Q: What does DFT-r2SCAN give for TlCu(SeO4)2 (space group R-3)?
A: The net moment is 0.2 μB per atom.

Task: estimate the DFT-r2SCAN result for orthorhombic In7Cu5Y (space group Imm2).
Answer: resistivity times mean free path along worst axis 20.9 ×10⁻¹⁶ Ω m²